According to SCAN, TiSiO4 [Pmn21] (cell parameters taken from SnSiO4) has a conduction-band effective mass of 1.58 m_e.
At the HSE06@PBE level, HfZr2O6 [I4/mmm] (at 1.5 GPa) shows a calculated band gap of 5.4 eV.